Calculated properties

CoNiSi₂ (Pmn2₁, no. 31), -1% biaxial strain in the (100) plane by DFT-PBE → d_max from Co to its first coordination shell 2.742 Å, ε_⊥ (normal to the (100) plane) 1.785 %
Co₃NiSi₈ (C2/m, no. 12), -0.5% uniaxial strain along [010] by DFT-r2SCAN → d_max from Co to its first coordination shell 2.313 Å, avg. transverse strain ε_T 0.156 %
CoNi₃Si₈ (Pmmm, no. 47), +1% biaxial strain in the (001) plane by DFT-PBE → d_max from Co to its first coordination shell 2.349 Å, ε_⊥ (normal to the (001) plane) -0.752 %
RhCo7 (C2/m), -1% uniaxial strain along [001] by DFT-PBEsol → d_max from Co to its first coordination shell 2.593 Å, avg. transverse strain ε_T 0.298 %
MnCoNi₂ (Pmmm, no. 47), +0.5% uniaxial strain along [001] by DFT-PBEsol → d_max from Co to its first coordination shell 2.483 Å, avg. transverse strain ε_T -0.117 %
CoB (Pnma), at 10 GPa by DFT-r2SCAN → d_max from Co to its first coordination shell 2.106 Å, ΔV/V -2.828 %
CoPd (C2/m, no. 12), +1% biaxial strain in the (100) plane by DFT-PBE → d_max from Co to its first coordination shell 2.932 Å, ε_⊥ (normal to the (100) plane) -0.746 %
MnFe₂Co₂ (Imm2, no. 44), -3% uniaxial strain along [100] by DFT-PBEsol (remark: doubtful) → d_max from Co to its first coordination shell 2.439 Å, avg. transverse strain ε_T 0.035 %
RuRhCo₂ (Cm, no. 8), -1% biaxial strain in the (010) plane by DFT-PBE → d_max from Co to its first coordination shell 2.671 Å, ε_⊥ (normal to the (010) plane) 0.841 %
CoNbO₄ (Cmmm, no. 65), at 10 GPa by DFT-PBEsol → d_max from Co to its first coordination shell 1.878 Å, ΔV/V -3.610 %
Co₃Ni₂Si₁₀ (C2/m, no. 12), -3% uniaxial strain along [100] by DFT-r2SCAN → d_max from Co to its first coordination shell 2.319 Å, avg. transverse strain ε_T 0.813 %
Mn₃Fe₉Co₄ (Pmmm, no. 47), -1.5% uniaxial strain along [001] by DFT-PBE → d_max from Co to its first coordination shell 2.458 Å, avg. transverse strain ε_T 0.549 %